Calculated properties

We ran SevenNet-0 (machine-learned potential) on Ge₂ZrSnO₆ (space group I4mm) and found that its volume is 14 Å³ per atom. We ran MACE-MPA-0 (machine-learned potential) on MgZn₃S₂Se₂ (space group P3m1) (uniaxial strain ε = -0.75% along [0001]) and found that its volume is 23 Å³ per atom. When Pd₆SiGe₂ (space group P3) is calculated with MACE-MPA-0 (machine-learned potential), the volume is 15 Å³ per atom. When KSn₂AsBr₂ (space group P6̄m2) is calculated with DFT-PBEsol, the volume is 30 Å³ per atom.